DFT results

- Hf8Tl3Pb3B4Bi2 (space group P-6m2): r2SCAN+rVV10 magnetization M 0.0 μB per atom
- monoclinic GaAlO₃ (space group C2/m), ion: H, by: interstitial, directions: 1: a search for hops corrected in HSE06 (with a learned potential, which alone relaxed some or all structures) hydrogen interstitial migration energy along the most favorable pathway (HSE06) 0.44 eV
- Zr₄CuAl₇ (space group P-3m1): r2SCAN ρ_calc 4.95 g/cc, formation energy ΔE_cp relative to the most competing phases -1 meV per atom, cohesive energy per atom 4.91 eV atom⁻¹, density of states at the Fermi level 0.48 per eV per atom
- Nd₅Zn₄Cl₂ (space group I4/mmm): r2SCAN+rVV10 (remark: 4f moments left out; the magnetic order is undecided) magnetization M 0.0 μB per atom
- inverse spinel copper(II) gallate(110) (space group P4₁22), slab: large: the study of adsorption in HSE06 (starting from r2SCAN's structures) NH₃ adsorption energy (HSE06) -1.08 eV
- CoPSe (cobalt phosphoselenide) (space group Pbca): r2SCAN magnetization M 0.0 μB per atom
- BeTe (beryllium telluride) (space group P6₃mc): r2SCAN magnetization M 0.0 μB per atom
- Ni₃Al₂ (space group I4/mmm): r2SCAN ΔE_f -0.5 eV atom⁻¹
- Na₂Ti₄O₉ (sodium tetratitanate) (space group P-3c1): PBEsol shear modulus 47 GPa, Young's modulus E 123 GPa
- Y₂CdSe₄ (space group Pnma), neutral Se vacancy defect (Vac_Se), Se-rich: r2SCAN+rVV10 ΔE_f 3.4 eV
- Li₄Sr₄Sb₃As (space group Pm): the study of doping limits (r2SCAN, against HSE06's band edges) Fermi-level limit for hole doping, measured upward from the top of the valence band -0.82 eV, n-type doping limit below the conduction band minimum -0.21 eV
- GaSe (gallium selenide) (space group P-6m2): r2SCAN electron density-of-states effective mass 0.14 m0, DOS effective mass m_d* for holes 0.62 m0, smallest vertical gap to the next band up among states near the conduction band edge 0.80 eV, lightest principal electron mass 0.15 m0, electron effective mass in the heaviest direction 0.15 m0, abs(E_c↑ − E_c↓) 0.00 eV; vs experimental value: GaSe (phase not stated): electron mass 0.3 m_e (along c, direct-gap conduction band minimum)
- Rb₂KNaCa₄I₁₂ (space group C2/m): r2SCAN+rVV10 ΔE_f -1.8 eV atom⁻¹
- Rb₃Ac₂AuS₄ (space group P2₁/m): HSE06 calculated minimum direct band gap 1.45 eV, calculated band gap including spin-orbit coupling 1.39 eV
- ordered Na₀.₅Li₁.₅S (space group P2₁/m): r2SCAN shear modulus 26 GPa, Young's modulus E 64 GPa
- KAuTe (space group P6₃/mmc): r2SCAN ΔE_f -0.8 eV atom⁻¹
- Ti6Re2Os3Hg5 (space group P4/mmm): r2SCAN+rVV10 ΔE_f -0.4 eV atom⁻¹
- Ba₃AlN₃ (space group P2₁/c): r2SCANh ΔE_f -0.9 eV atom⁻¹
- Hg2Mo3Br8 (space group P-1): r2SCAN+rVV10 shear modulus 6 GPa, Young's modulus E 16 GPa
- LiReO3 (space group Pnna): r2SCAN ΔE_f -1.8 eV atom⁻¹
- EuHg₇Zn₈Se₈S₈(11-23) (space group R3m): r2SCAN+rVV10 surface energy γ 0.6 J/m2
- Sr₇LaCu₄(CO₄)(AsO₄)₇ (space group Pm): r2SCAN+U max. atomic moment 0.71 Bohr magnetons, saturation magnetization 0.00 T, energy by which FM order is favored over the best competing order -10.8 meV per magnetic atom
- α-Ti₂Be₁₇: r2SCAN V/N 9 Å³/atom
- ZrMnP (space group Pnma): r2SCAN shear modulus 112 GPa, Young's modulus E 271 GPa
- Ni₂CuSi (space group I4/mmm): PBEsol calculated E_gap 0.0 eV
- CaGe (space group Pnma): r2SCAN ρ_calc 3.81 g/cc, formation energy ΔE_cp relative to the most competing phases 9 meV per atom, cohesive energy per atom 3.73 eV atom⁻¹, density of states at the Fermi level 0.33 per eV per atom
- YNHCl (space group R-3m): r2SCAN+D4 bulk elastic modulus 32 GPa
- TaW₂Pd(212) (space group P4₂/mmc): r2SCAN surface energy γ 2.7 J/m2
- La₃Ir₂Zn (space group Pnma): r2SCAN bulk elastic modulus 61 GPa
- KScTeSe (space group R3m), elements: metals: r2SCAN+rVV10 lowest antisite pair formation energy 3.08 eV
- Tl₂TiF₆(10-10) (space group P-3m1): PBEsol surface energy γ 0.1 J/m2
- BaLaPd₂ (space group Pbcm): r2SCAN magnetization M 0.0 μB per atom